HSE06 ΔSCF on r2SCAN+rVV10 geometries gives an S atom (bonded to O and 2 Cl) of intact adsorbed SOCl2 on amorphous HfO2 with 6.7 OH per nm² (coverage 0.84 per nm²) (remark: not checked against measurements; one small patch, and a learned potential made the glass; at best metastable, as a reacted form is lower; less sure, as electrons probably drifted into a level that the hole pulls down) a ΔBE(S 2p3/2) vs. S bonded to O and 2 Cl in SOCl$_{2}$(g) of -1.76 eV. r2SCAN ΔSCF on r2SCAN+rVV10 geometries gives an S atom (bonded to 3 Ta of the surface) of reacted EtSH (split into C2H5 (on Ta), S (on Ta) and H (on Ta)) on bare θ-TaN(0001), ending in Ta (surface coverage 1.12 nm⁻²) (remark: not checked against measurements; the surface is metastable, as it has a lower form; other products may be lower) a core-level S 2p3/2 binding-energy shift (relative to S bonded to H and C in gaseous EtSH, after adding the adsorbate-free surface's work function) of -2.58 eV, an initial-state part of the S 2p3/2 shift (relative to S bonded to H and C in gaseous EtSH, after adding the adsorbate-free surface's work function) of 1.10 eV and a final-state (screening) part of the S 2p3/2 shift (relative to S bonded to H and C in gaseous EtSH, after adding the adsorbate-free surface's work function) of -3.68 eV. PBEsol ΔSCF on r2SCAN+rVV10 geometries predicts that an S atom (bonded to 2 H, and to Zn of the surface) of intact adsorbed H2S on hydroxylated wurtzite ZnO(0001), with 5.6 bridging OH per nm² (coverage 0.92 per nm²) (remark: not checked against measurements; the slab has an unscreened polarization field; at best metastable, as a reacted form is lower; a bond of the surface opens) has an E$_{B}$(S 2p3/2) − E$_{B}$(S 2p3/2 of S bonded to 2 H in gas-phase H$_{2}$S) of -2.48 eV. HSE06 ΔSCF on r2SCAN+rVV10 geometries predicts that an S atom (in a molecule with no bond to the surface; bonded to 3 O and C) of intact adsorbed MeSO3H on low-cristobalite SiO$_{2}$ (101) facet carrying trimethylsilyloxy groups at 2.4/nm² and OH at 2.4/nm² (surface coverage 0.61 nm⁻²) (remark: not checked against measurements; one of several forms of this termination) has an E$_{B}$(S 2p3/2) − E$_{B}$(S 2p3/2, S bonded to 3 O and C in gas-phase MeSO3H) of -1.16 eV. r2SCAN ΔSCF on r2SCAN+rVV10 geometries predicts that an S atom (in SH; bonded to H, and to Al of the surface; accepting an H bond from O) of reacted H2S (split into SH (on Al) and H (on O)) on hydroxylated (1$\bar{1}$02) surface of α-Al$_{2}$O$_{3}$ with OH coverages of 4.1 nm⁻² (terminal) and 4.1 nm⁻² (bridging) (surface coverage 0.82 nm⁻²) (remark: not checked against measurements; other products may be lower) has an E$_{B}$(S 2p3/2) − E$_{B}$(S 2p3/2 of S bonded to 2 H in gas-phase H$_{2}$S) of -3.52 eV, a S 2p3/2 initial-state shift vs. S bound to 2 H in H$_{2}$S(g) of -1.57 eV and a final-state relaxation contribution to the S 2p3/2 chemical shift from sulfur bonded to 2 hydrogen atoms in the free H$_{2}$S molecule of -1.95 eV. PBEsol ΔSCF on r2SCAN+rVV10 geometries gives an S atom (in CH3O3S; bonded to 3 O and C) of the adsorbed product of the step OH* + MeSO3H → O3SMe* + H2O on hydroxylated anatase TiO$_{2}$(001) at a terminal OH coverage of 4.7 nm⁻² (surface coverage 0.78 nm⁻²) (remark: not checked against measurements; the real surface's full reconstruction is left out; the product may have lower forms) an E$_{B}$(S 2p3/2) − E$_{B}$(S 2p3/2, S bonded to 3 O and C in gas-phase MeSO3H) of -0.86 eV. r2SCAN ΔSCF on r2SCAN+rVV10 geometries predicts that an S atom (bonded to H and C, and to Ge of the surface) of intact adsorbed MeSH on bare Ge(100), with buckled dimers (p(2×2)) (coverage 0.78 per nm²) (remark: not checked against measurements; less sure, as electrons probably drifted into a level that the hole pulls down) has a core-level S 2p3/2 binding-energy shift (relative to S bonded to H and C in gaseous MeSH) of -0.41 eV and a final-state (screening) part of the S 2p3/2 shift (relative to S bonded to H and C in gaseous MeSH) of -2.92 eV.